| formula | space group | system | theory | remark | conduction band minimum below the vacuum level [eV] |
|---|---|---|---|---|---|
| GaAlAsSb | No. 160 | (11-20) surface plane, t_film = 8.4 Å | DFT-LDA | - | 4.15 |
| GeI2 | R-3m | sheet, 2 layers | r2SCAN+rVV10 | - | 3.64 |
| SrTe3 | No. 113 | (100) surface plane, t_film = 11.6 Å | r2SCAN meta-GGA | - | 4.29 |
| Hg3STe2 | No. 36 | (100) surface plane, t_film = 6.7 Å | HSE06 hybrid DFT | - | 4.00 |
| GaAl2BN4 | No. 82 | (100) surface plane, t_film = 6.3 Å | HSE06 hybrid DFT | doubtful: a missing or small moment may come from starting with too little spin, or none | 5.90 |
| Ag2GeTe3 | No. 44 | (100) surface plane, t_film = 8.9 Å | optB88-vdW | - | 4.55 |
| Mo3S5Te | - | Se on the S site (SeS) (site 3 of 5) in a sheet, 1 out of 15 | r2SCAN meta-GGA | doubtful | 3.89 |
| TeSe5 | No. 5 | (100) surface plane, t_film = 15.8 Å | HSE06@PBE | - | 4.96 |
| In2CrTeO8 | No. 65 | (010) surface plane, t_film = 10.3 Å | r2SCAN+rVV10 | - | 6.63 |
| Y2Sc3GaN6 | No. 12 | (100) surface plane, t_film = 20.6 Å | rVV10 | - | 3.02 |
| La2YScO6 | P21/c | (010) surface, 8.9 Å film | DFT (PBEsol) | - | 2.08 |
| W2S3Te | No. 12 | 2D sheet, 4 layers thick | r2SCAN+D3(BJ) | - | 3.51 |
| In2Al3P5 | C2 | (100) surface, 8.9 Å film | HSE06 hybrid DFT | - | 3.46 |
| Cs2OsCl5Br | No. 107 | (100) surface plane, t_film = 7.3 Å | HSE12s | - | 4.60 |
| Tl2Cu2ZrS4 | No. 12 | (010) surface plane, t_film = 3.7 Å | HSE06 hybrid DFT | - | 4.03 |
| dibismuth triselenide | No. 167 | (0001) surface plane, t_film = 9.7 Å | r2SCAN meta-GGA | - | 3.82 |
| zinc metatitanate | No. 36 | (010) surface plane, t_film = 6.8 Å | r2SCAN meta-GGA | - | 3.97 |
| copper(II) tantalate | No. 44 | (100) surface plane, t_film = 8.5 Å | HSE06 hybrid DFT | - | 5.14 |
| KAuBr3 | - | film with its surfaces parallel to the (100) planes, ~11 Å thick, indexed on the ordered crystal's axes, outermost Br replaced by I | BLYP+D3(BJ) | - | 4.73 |
| BaGaAlTe4 | - | film with its surfaces parallel to the (100) planes, ~8 Å thick, indexed on the ordered crystal's axes, outermost Te replaced by Se | DFT (PBEsol) | - | 3.48 |
| BaBi2O6 | P-31m | (10-11) surface, 11.1 Å film | DFT-LDA | - | 6.05 |
| In5P2AsSb2 | No. 44 | (100) surface plane, t_film = 8.7 Å | DFT (PBEsol) | - | 3.94 |
| MgPb3S2Se2 | No. 160 | (11-20) surface plane, t_film = 6.2 Å | HISS+SOC | - | 4.18 |
| Cs2SnCl2At2 | No. 139 | (100) surface plane, t_film = 8.3 Å | TM | - | 2.75 |
| CsVSe2 | No. 15 | (001) surface plane, t_film = 10.6 Å | r2SCAN+rVV10 | - | 3.95 |
| orthorhombic copper metagermanate | - | 2D sheet, thickness 1 layer | HSE12 | not the ground state | 4.17 |
| RhSbO4 | No. 14 | (010) surface plane, t_film = 6.9 Å | MS-PBEl | - | 5.54 |
| LaBiO4 | No. 15 | (001) surface plane, t_film = 4.1 Å | r2SCAN meta-GGA | - | 4.48 |
| SrSiAs2 | No. 122 | (110) surface plane, t_film = 5.0 Å | N12-SX | - | 2.78 |
| InGa3N2As2 | Cm | (010) surface, 9.0 Å film | r2SCAN meta-GGA | - | 4.44 |
| MnPt3O8 | - | 2D sheet | r2SCAN meta-GGA | - | 5.81 |
| germanium carbide | No. 10 | 2D sheet, 3 layers thick | HISS | - | 4.28 |